r²SCAN run on InTiF4 (110) in P-43m, No. 215, 7.2 Å thick layer finished: net spin moment = 0.2 μB per atom
r2SCAN+rVV10 run on Ta2MoSi6 (001) in C222, No. 21, 6.5 Å thick layer finished: computed band gap = 0.0 eV
r²SCAN run on rock-salt CaTe (001) in Fm-3m, No. 225, 18.9 Å thick layer (remark: doubtful: it includes the strain energy of another functional's geometry) finished: surface energy = 0.3 J m-2
optB88-vdW run on GeBiSbTe4, atomically thin sheet finished: conduction band minimum below the vacuum level = 4.4 eV